When In5P4Sb in I-4m2 (-1% biaxial strain in the (001) plane) is calculated with PET-OMAD-S (machine-learned potential), the energy relative to the unstrained cell is 1.305 meV/atom and the mean in-plane stress, positive in tension is -0.772 GPa.